First-principles data

At the r2SCAN+U level, KRu3Mo2O14 (R-3m) shows a D_calc of 4.28 g/cm3, a ΔE vs. competing phases of 69 meV/atom and an electronic density of states at the Fermi level N(E_F) of 0.09 per eV per atom.
According to r2SCAN+rVV10, cubic Sc4CoPd3Bi4 (#215) has an average volume per atom of 22 A^3/atom.